Simulation summary

orthorhombic GaPtSi$_{2}$ [Cmce]; r2SCAN meta-GGA; net magnetic moment: 0.00 μB/atom
monoclinic gallium monoselenide [C2]; vdW-DF-cx; net magnetic moment: 0.00 μB/atom
orthorhombic FeCr$_{2}$P$_{3}$ [Pnma]; DFT (PBEsol) (remark: the magnetic order is undecided); net magnetic moment: 0.00 μB/atom
tetragonal CrFeLi$_{2}$O$_{4}$ [I$\bar{4}$m2]; r2SCAN+U; net magnetic moment: 0.00 μB/atom
Ga2Si [C2]; r2SCAN meta-GGA; net magnetic moment: 0.00 μB/atom
Nb7Ge [P4/nmm]; r2SCAN meta-GGA; net magnetic moment: 0.00 μB/atom
Cr3Si4O12 [P-1]; r2SCAN+U+rVV10 (remark: the magnetic order is undecided); net magnetic moment: 0.11 μB/atom
Sc2Ni4Cu2Ga5 [Pm-3]; r2SCAN meta-GGA; net magnetic moment: 0.00 μB/atom
hexagonal VSnPt$_{2}$Se$_{6}$ [P6$_{3}$/mcm]; r2SCAN+rVV10; net magnetic moment: 0.00 μB/atom
Sc3ZrIr4BiSb3 [P-43m, cubic]; r2SCAN meta-GGA; net magnetic moment: 0.00 μB/atom
rhombohedral AlFeCu$_{2}$O$_{4}$ [R$\bar{3}$m]; r2SCAN+U; net magnetic moment: 0.00 μB/atom
Mo5Si2 [P1]; r2SCAN meta-GGA; net magnetic moment: 0.00 μB/atom
orthorhombic dipalladium trioxide [Cmce]; r2SCAN meta-GGA; net magnetic moment: 0.00 μB/atom
monoclinic TcCrLaSrO$_{6}$ [P2$_{1}$]; HSE06 hybrid DFT; net magnetic moment: 0.00 μB/atom
Ca2BiCl [P63/mmc]; r2SCAN meta-GGA; net magnetic moment: 0.00 μB/atom
Mo3N4 [Pnnm]; r2SCAN meta-GGA; net magnetic moment: 0.00 μB/atom